DFT results

When substitutional La on the Ba site in BaMg₃(CO₃)₄ (No. 155) is calculated with r²SCAN with HSE06 band edges (remark: further charges may be stable), the number of unpaired electrons in the +1 charge state is 0.00, the number of unpaired electrons in the -1 charge state is 0.00, the number of unpaired electrons in the -2 charge state is 1 and the number of unpaired electrons in the -3 charge state is 0.00.
We ran r²SCAN with HSE06 band edges on Nb on Si's site in pseudocubic Si3P4 (P-43m) and found that its number of unpaired electrons in the +1 charge state is 0.00 and its number of unpaired electrons in the 0 charge state is 1.
When substitutional Mg on the Y site in y-Y₂Si₂O₇ is calculated with r²SCAN with HSE06 band edges (remark: further charges may be stable), the number of unpaired electrons in the 0 charge state is 1 and the number of unpaired electrons in the -1 charge state is 0.00.
When a Si monovacancy in β-Lu₂Si₂O₇ is calculated with r²SCAN with HSE06 band edges, the number of unpaired electrons in the -4 charge state is 0.00.
We ran r²SCAN with HSE06 band edges on substitutional In on the Sn site in orthorhombic Ca₂Sn and found that its number of unpaired electrons in the 0 charge state is 1 and its number of unpaired electrons in the -1 charge state is 0.00.
We ran r²SCAN with HSE06 band edges on a Sn monovacancy in Cu₆Zn₃Sn₃Se₄S₈ (No. 8) (2a site at (0.33, 0, 0.17)) and found that its number of unpaired electrons in the -2 charge state is 2.
We ran r²SCAN with HSE06 band edges on the Cd self-interstitial in Mg₅CdO₆ (No. 12) and found that its number of unpaired electrons in the +2 charge state is 0.00, its number of unpaired electrons in the +1 charge state is 1 and its number of unpaired electrons in the 0 charge state is 0.00.
We ran r²SCAN with HSE06 band edges on a P monovacancy in ZnSiAsP (No. 24) and found that its number of unpaired electrons in the +1 charge state is 0.00, its number of unpaired electrons in the 0 charge state is 1 and its number of unpaired electrons in the -1 charge state is 0.00.
When substitutional vanadium on the As site in CsCdAsSe₃ (No. 14) is calculated with r²SCAN+rVV10 with HSE06 band edges, the number of unpaired electrons in the +2 charge state is 0.00, the number of unpaired electrons in the +1 charge state is 1, the number of unpaired electrons in the 0 charge state is 2 and the number of unpaired electrons in the -2 charge state is 2.
When Al on Si's site in La2SiO5 (P21/c) is calculated with r²SCAN with HSE06 band edges (remark: further charges may be stable), the number of unpaired electrons in the 0 charge state is 1 and the number of unpaired electrons in the -1 charge state is 0.00.
We ran r²SCAN with HSE06 band edges on substitutional Mo on the W site in δ-WO₃ (2i Wyckoff site with reduced coordinates (0.26, 0.03, 0.78)) (remark: Its formation energy is below zero at every Fermi level, so either the crystal takes up this defect in bulk, or a competing phase that would limit it isn't listed) and found that its number of unpaired electrons in the +3 charge state is 1, its number of unpaired electrons in the +2 charge state is 0.00 and its number of unpaired electrons in the 0 charge state is 0.00.
When Si vacancy in CaSiN2 (Pbca) (site 8c at 0.18 0.23 0.44) is calculated with r²SCAN with HSE06 band edges, the number of unpaired electrons in the +4 charge state is 0.00, the number of unpaired electrons in the +3 charge state is 1, the number of unpaired electrons in the +2 charge state is 0.00, the number of unpaired electrons in the -3 charge state is 1 and the number of unpaired electrons in the -4 charge state is 0.00.